Computed values

Task: estimate the optB88-vdW//rev-vdW-DF2 result for SiIOC(CH3)(CHC(CH3)(O))* → acac* + SiI* over ScSi(010), Sc/Si termination, axes c < a < b (acac: acetylacetonate) (remark: the same calculation in rev-vdW-DF2 missed its lab check; close to its periodic image, so may depend on the cell's size; the path may rise further; the barrier may be far too high, as the path may not begin at the reactant's lowest pose; only an estimate, as no saddle converged; further bonds break past the saddle).
Answer: transition-state energy relative to the adsorbed reactant 0.89 eV

Q: What does r2SCAN-D4/SMD//B3LYP-D4 give for aqueous-phase scission of the yttrium–oxygen bond in Y(OH)2(H2O)-OY(OH)2(H2O) (a molecular model for Y2O3) by H3PO4 (microsolvated by 3 extra waters, 1 mol/L etchant, metal binds the entering ligand first) (remark: this method missed its lab check; includes the metal's uptake of water; the metal may hold too few waters; forms with a further bridge, which can be much lower, were left out)?
A: The Gibbs energy change ΔG for forming the prereaction complex from the separated reactants at 25 °C is -144.2 kJ/mol, the Gibbs free energy of the first intermediate (bond intact, new non-water ligand on the metal) relative to the separated reactants at 25 °C is -170.9 kJ/mol and the relative Gibbs energy of the post-reaction complex (25 °C, separated reactants as zero) is -151.9 kJ/mol.

Task: estimate the harmonic transition-state theory on r2SCAN+rVV10//rev-vdW-DF2 result for the reaction Ir(acac)(CO)2* → Ir(CH3C(O)CC(CH3)O)(CO)2* + H* on Ir(211) precovered with 1.6 acac per nm² (1.82 nm² cell, acac: acetylacetonate) (remark: the same calculation in rev-vdW-DF2 missed its lab check on clean surfaces' barriers; the layer has a lower arrangement that the search missed; the layer rearranges into a higher form than its reference, and a lower one may exist; the search may have missed a lower arrangement of the layer; may be too fast, as any rise to the separated fragments isn't counted).
Answer: log10 of the probability of reaction per impinging gas molecule at 300 °C, provided the layer does not block it 0.0

Q: What does LAK on r2SCAN geometries give for an O atom (bonded to 3 In and 1 Ga; 3.98 Å from the defect) at an O vacancy holding one H (charge +1; as H on metal; the missing O was bonded to 1 In and 2 Zn; nearest metals Zn at 1.9 Å, In at 1.9 Å, Zn at 1.9 Å, Ga at 3.5 Å and Ga at 3.7 Å) in amorphous InGaZnO_x (In/Ga/Zn molar ratio 1/2/1) (remark: such values missed their lab check; a learned potential made the glass; includes a lasting rearrangement of the glass)?
A: The ¹⁷O quadrupole coupling constant (C_Q) is 2.38 MHz.

Q: What does r2SCAN ΔSCF on r2SCAN+rVV10 geometries give for a Cl atom (in Cl2S, which has no bond to the surface; bonded to S; one of 2 alike) of reacted SOCl2 (split into Cl2S (with no bond to the surface) and O (on Si)) on OH- and H-passivated Si(100)-2×1 (one of each per dimer, OH lining one side of the row and H the other) (θ = 0.85 nm⁻²) (remark: not checked against measurements; the surface is metastable, as it has a lower form; other products may be lower)?
A: The Cl 2p3/2 BE shift, initial-state part (reference: Cl bonded to S in gas-phase SOCl2) is -0.27 eV.

Q: What does rev-vdW-DF2 give for the reaction Rh(C2H4)2(acac)* + O* → Rh(CH3C(O)CHC(CH2)O)(C2H4)2* + OH* on Rh(100) (acac: acetylacetonate)?
A: The length of the breaking C-H bond in the transition state is 1.36 Å, the forming H-O bond distance at the TS is 1.33 Å, the ν_imag of the transition state (magnitude, slab frozen) is 1519 1/cm, the net charge on the adsorbate at the saddle point (Bader partitioning) is -1.06 e and the E_ZPE(TS) − E_ZPE(IS) is -0.13 eV.

Q: What does DFT-PBEsol give for the band of the Mo-O stretch of O bonded to Ge and Mo (one mode per cell) at the reacting site before the step MoO2Cl* → MoO2* + Cl* (earlier: MoO2Cl2 dissociates at its bond to Cl) on bare buckled-dimer Ge(100)-p(2×2) surface (1.3 nm² surface cell) (remark: not checked against measurements)?
A: The IR intensity per cell with the field normal to the surface is 0.2 km/mol.

Task: estimate the r2SCAN with HSE06 band edges + a polaron self-interaction correction result for Ce on Ge's site in α-quartz GeO2 (P3121) (in the growth that favours it most, with chemical potentials relative to the elements of -8.97 eV for Ce and -3.08 eV for Ge) (remark: not converged with the cell's size; not checked against measurements).
Answer: defect formation energy at the valence band maximum (q = +1) 0.52 eV

Task: estimate the ωB97M-V//r2SCAN+rVV10 result for the reaction Ca(OCH3)* + F* + Si(CH3)3(OCH3)(g) → Ca(OCH3)2* + SiF(CH3)3(g) at a top Ca atom (originally bonded to 7 F) on CaF2(111) (1.52 nm² cell) (remark: not checked against measurements).
Answer: reaction energy ΔE for taking up the ligand 0.27 eV

Q: What does DFT-r2SCAN give for dissolved Cr in HfN (Fm-3m) (Δμi ≤ 0 and vacancy E_f ≥ 0 as the only bounds on the rich limits, no limits from other compounds) (remark: not checked against measurements)?
A: The Q_int (equilibrium, Hf-rich, from the most stable site) is 7.13 eV and the Q_int (equilibrium, N-rich, from the most stable site) is 8.02 eV.

Q: What does PBEsol ΔSCF on r2SCAN+rVV10 geometries give for an F atom (bonded to S; 2.4 Å above the adsorbate-free surface's top heavy atom; one of 2 alike) of intact adsorbed SF4 on hydroxylated monoclinic HfO2(-111), with 2.3 terminal OH and 2.3 bridging OH per nm² (coverage 0.76 per nm²) (remark: its lab check passed, but had no case like this; partly dissociated, with a bond stretched by over 18%; at best metastable, as a reacted form is lower)?
A: The F 1s core-level binding energy (CLBE, from the surface's pre-adsorption vacuum level, aligned to one measured peak) is 692.77 eV.

Task: estimate the PBEsol on HSE06 geometries result for a pair made of an Al dopant on an In site and a N dopant on an O site (Al_In–N_O) in bixbyite In2O3 (charge 0, spin 1/2, on the In site with 6 O at a mean 2.18 Å, about C1 symmetry, nucleus: Al with 5 O at 1.96 to 2.02 Å and 1 N at 2.01 Å, part of the defect, 2.01 Å from the atom with the most spin) (remark: the isotropic part lacks core polarization).
Answer: isotropic ²⁷Al HFCC -24.6 MHz and b(²⁷Al) = (A∥ − A_iso)/2 0.64 MHz